Task: estimate the r2SCAN+rVV10 result for Cl2 Se1 Sr2 (space group P-3m1).
Answer: density ρ 3.72 g/cm3, decomposition energy (negative if stable) 35 meV per atom and cohesive energy 4.52 eV per atom

Q: What does r²SCAN give for the strontium indium nitride Sr2InN (space group Cmcm)?
A: The formation energy is -0.7 eV per atom.